Computed values

orthorhombic lanthanum aluminum oxide LaAlO3 (Imma), (130)-oriented surface by r2SCAN → E_surf 1.59 J/m²
tetragonal calcium lead selenide Ca3PbSe4 (I4/mmm), V_Se^× by r2SCAN+rVV10 → total magnetic moment change ΔM upon vacancy formation 0.00 Bohr magnetons